DFT results

r²SCAN predicts that orthorhombic Nd4CuTe3 (space group Cmmm, #65) (remark: 4f levels left out) has a calculated band gap of 0.00 eV.
HSE gives tetragonal Sr2CaZr3O9 (space group P4/mmm, #123) a calculated band gap of 4.88 eV.
r²SCAN predicts that SrLa2Ta2N6 (space group I4/mmm) has a calculated band gap of 0.35 eV.
r²SCAN gives orthorhombic RaZn2O3 (space group Immm, #71) a calculated band gap of 1.89 eV.
HSE predicts that monoclinic Y7ScO12 (space group C2/c, #15) has a calculated band gap of 5.57 eV.
G0W0 with spin-orbit coupling predicts that CdBeS2 (space group Pna21) has a calculated band gap of 4.02 eV.
HSE predicts that BiRu2O6 (space group P-31m) has a calculated band gap of 0.74 eV.
r²SCAN predicts that rhombohedral Hf3C2Cl2 (space group R-3m, #166) (no spin) has a calculated band gap of 0.00 eV.
HSE predicts that orthorhombic SrPb15Zr16O48 (space group Imm2, #44) has a calculated band gap of 4.00 eV.
r2SCAN+rVV10 gives LiHg12 (space group Im-3) a calculated band gap of 0.00 eV.
HSE gives monoclinic Be35MoSe36 (space group Cm, #8) a calculated band gap of 1.55 eV.
r²SCAN predicts that trigonal Zr16In8ON7 (space group P-3m1, #164) (no spin) has a calculated band gap of 0.00 eV.